Calculated properties

Calculations on Al3BGaInP6 in Cm with r2SCAN meta-GGA yield a m_e* of 0.29 m_0.
With rev-vdW-DF2, we obtain for Hf2Zr2S7Se in Cm (remark: doubtful) a m_e* of 0.56 m_0.